First-principles data

Within r²SCAN, La1 Mo2 O9 Sb1 (space group C2/c) is found to have a shear modulus of 20 GPa and a Young's modulus of 53 GPa.
Within r²SCAN, perovskite-type YRh$_3$B (space group Pm-3m) (remark: the magnetic order is undecided) is found to have a largest atomic moment of 0.19 μB, a magnetisation of 0.09 T, a size of the spin polarisation at Fermi level of 3 % and a lead of parallel spins over the best other order of 2 meV per magnetic atom.
Within r²SCAN, a cubic inverse perovskite Ba$_3$SbN(100) slab (remark: may be polar) is found to have a surface energy of 0.60 J/m².
Within r²SCAN+U+rVV10, Cu2 O5 Ru1 (space group I4mm) is found to have a density of 4.01 g/cm³ and an energy above competing phases of 142 meV/atom.
Within r²SCAN, a Rb1 S8 Zr4(0001) slab (space group R-3m) is found to have a surface energy of 0.13 J/m².
Within the study of a defect (r²SCAN, against HSE06's band edges), $\mathrm{Na_{i}}$ in gamma-tellurium dioxide is found to have a defect's formation energy in mid-gap, under the growth that favours it of 1.14 eV and an interstitial's formation energy in mid-gap, from its element of -1.50 eV.
Within r²SCAN, against HSE06's band edges, $\mathrm{Cu_{i}}$ in O6 Sn1 Ta2 (space group C2/c) is found to have a defect's deepest level, from the nearer band edge of 0.48 eV.
K1 Li3 O4 Si1 (space group I4/m) was studied in DD-r²SCANH, where its excess of the least direct gap over the band gap by DD-r2SCANH equals 0.16 eV.
Within r²SCAN, the (111) surface of BaS$_3$ (barium trisulfide) (space group P-42$_1$m) is found to have a surface energy of 0.40 J/m².
a Fe1 Ir1 Zr1(121) slab (space group Imma) was studied in r²SCAN, where its work function equals 4.16 eV.
Within r²SCAN, N5 O2 Zr5 (space group C2/m) is found to have a volume of 12.0 Å³ per atom.
Ge1 Nb3 Te6 (space group Pnma) was studied in r²SCAN+rVV10, where its bulk modulus equals 38 GPa.